Simulation summary

SnBeS₂ (space group P6̄m2) was studied in GGA-PBE, where its directionally averaged hole effective mass (harmonic mean) equals 1.750 mₑ.
Within r²SCAN, K2TaNbO6 (space group R3m) (-1.5% biaxial strain in the (0001) plane) (remark: doubtful) is found to have a directionally averaged hole effective mass (harmonic mean) of 1.422 mₑ.
Within DFT-LDA, MgCd₂Zn₃O₆ (space group Cm) (+2.4% biaxial strain in the (100) plane) is found to have a directionally averaged hole effective mass (harmonic mean) of 0.364 mₑ.
ordered Mg₀.₃₇₅Zn₀.₆₂₅O (space group Cm) (-1.5% biaxial strain in the (100) plane) was studied in DFT-LDA, where its directionally averaged hole effective mass (harmonic mean) equals 0.687 mₑ.
Within DFT-LDA, Zn₂AsI (space group R3m) is found to have a directionally averaged hole effective mass (harmonic mean) of 0.116 mₑ, a GH of 17.04 GPa, an E_Hill of 44.79 GPa, a stiffness matrix element C11 of 92.77 GPa and a stiffness matrix element C12 of 41.79 GPa.
Ba₃PbTi₂O₉ (space group P4mm) (at 15 GPa) was studied in WC, where its directionally averaged hole effective mass (harmonic mean) equals 0.574 mₑ.
Within GLLB-SC, Si (space group I-43m) (at 2 GPa) is found to have a directionally averaged hole effective mass (harmonic mean) of 0.428 mₑ. When Si (Fd-3m) at ambient pressure is measured, the hole mass is 0.52 m_e (density-of-states, heavy and light bands, split-off band excluded).
Sr₂TlAsI₂ (space group P6̄m2) was studied in GGA-PBE (remark: doubtful: the gap is so narrow that the bands may be inverted), where its directionally averaged hole effective mass (harmonic mean) equals 0.786 mₑ.
HfZr2SiO8 (space group Pmm2) was studied in GGA-PBEsol, where its directionally averaged hole effective mass (harmonic mean) equals 1.341 mₑ.
In3GaP4 (space group Amm2) (-0.75% biaxial strain in the (001) plane) was studied in DFT-LDA, where its directionally averaged hole effective mass (harmonic mean) equals 0.125 mₑ, its strain energy per atom equals 0.951 meV atom⁻¹ and its mean biaxial stress (tension positive) equals -0.797 GPa.
Within GGA-PBEsol, β-InGaO₃ (+3% biaxial strain in the (010) plane) (remark: doubtful) is found to have a directionally averaged hole effective mass (harmonic mean) of 4.787 mₑ.
Si₂GeO₆ (space group C222) was studied in DFT-LDA (remark: doubtful), where its directionally averaged hole effective mass (harmonic mean) equals 2.857 mₑ.
Li₂NbAsO₆ (space group R3̄) was studied in GGA-PBE, where its directionally averaged hole effective mass (harmonic mean) equals 2.190 mₑ, its GH equals 117.1 GPa, its E_Hill equals 281.2 GPa, its stiffness matrix element C11 equals 305.2 GPa and its stiffness matrix element C12 equals 57.75 GPa.
An ultrathin sheet of ordered Hf₀.₄Zr₀.₂Ti₀.₄S₂ was studied in GGA-PBEsol, where its directionally averaged hole effective mass (harmonic mean) equals 0.194 mₑ.
LiBiTi₂O₆ (space group R3) was studied in GGA-PBE, where its directionally averaged hole effective mass (harmonic mean) equals 1.974 mₑ.
Within RPBE, cubic perovskite YAlO3 (space group Pm-3m) is found to have a directionally averaged hole effective mass (harmonic mean) of 0.762 mₑ.
Within GGA-PBEsol, ordered Hf₀.₂₅Zr₀.₂₅Ti₀.₅O₂ (space group Imm2) (+1.6% biaxial strain in the (001) plane) is found to have a directionally averaged hole effective mass (harmonic mean) of 2.768 mₑ, a strain energy per atom of 5.910 meV atom⁻¹ and a mean biaxial stress (tension positive) of 5.317 GPa.
Within GGA-PBEsol, cubic Y2O3 (space group Ia-3) (+2.4% biaxial strain in the (001) plane, other dimensions held) (remark: doubtful) is found to have a directionally averaged hole effective mass (harmonic mean) of 1.841 mₑ.
Within r²SCAN, Pb₂ZrSnO₆ (space group Amm2) (-2.25% biaxial strain in the (100) plane) is found to have a directionally averaged hole effective mass (harmonic mean) of 0.583 mₑ.
Within GLLB-SC, BeZnSeTe (space group P3m1) (+3% biaxial strain in the (0001) plane) is found to have a directionally averaged hole effective mass (harmonic mean) of 0.331 mₑ.
Within r²SCAN+D3(BJ), a sheet of InGa5Te6 (+2.4% biaxial strain in its plane) is found to have a directionally averaged hole effective mass (harmonic mean) of 0.532 mₑ.
Within PBEsol+D3, an ultrathin sheet of AgBP₂S₆ (-0.75% biaxial strain in its plane) (remark: doubtful: it relaxed to a cell whose proportions differ from the given one's by over 8%) is found to have a directionally averaged hole effective mass (harmonic mean) of 0.672 mₑ, a strain energy per atom of 0.902 meV atom⁻¹ and a mean normal membrane stress (tension positive) of -0.632 N/m.
Within DFT-LDA, ordered LiTa₀.₅Nb₀.₅O₃ (space group R3̄) (-3.6% uniaxial strain along [0001]) (remark: doubtful) is found to have a directionally averaged hole effective mass (harmonic mean) of 0.808 mₑ.
ordered AlP₀.₆₂₅As₀.₃₇₅ (space group Pm) (on the lattice of Ga8P5As3) was studied in GGA-PBEsol, where its directionally averaged hole effective mass (harmonic mean) equals 0.347 mₑ.
Within PBE+D3(BJ), CuBiAsCl (space group R3m) is found to have a directionally averaged hole effective mass (harmonic mean) of 0.736 mₑ.
LiBS₂ (space group R3m) was studied in GGA-PBE, where its directionally averaged hole effective mass (harmonic mean) equals 0.794 mₑ.
SnPb₂SeTe₂ (space group Imm2) was studied in GGA-PBE, where its directionally averaged hole effective mass (harmonic mean) equals 0.232 mₑ.
Within GGA-PBE, Rb₂SnCl₆ (space group P4/mnc) (on the lattice of K2SnCl6) is found to have a directionally averaged hole effective mass (harmonic mean) of 1.617 mₑ.
GeSiN₂O (space group Cm) (-1.5% uniaxial strain along [100], other dimensions held) was studied in GGA-PBE (remark: doubtful), where its directionally averaged hole effective mass (harmonic mean) equals 3.284 mₑ.
PbAs₂S₄ (space group Pnma) (-1.5% uniaxial strain along [001]) was studied in GGA-PBE, where its directionally averaged hole effective mass (harmonic mean) equals 0.838 mₑ, its strain energy per atom equals 0.579 meV atom⁻¹ and its stress along the uniaxial loading direction (positive for tension) equals -0.497 GPa.
Within GGA-PBE, CdZn₅O₆ (space group Pmm2) (+2.4% biaxial strain in the (001) plane) (remark: doubtful: the gap is so narrow that the bands may be inverted) is found to have a directionally averaged hole effective mass (harmonic mean) of 0.200 mₑ.
Within GGA-PBEsol, ordered TiPtGe₀.₆Si₀.₄ (space group R3m) (+1.2% biaxial strain in the (0001) plane) is found to have a directionally averaged hole effective mass (harmonic mean) of 0.678 mₑ, a strain energy per atom of 4.594 meV atom⁻¹ and a mean biaxial stress (tension positive) of 3.684 GPa.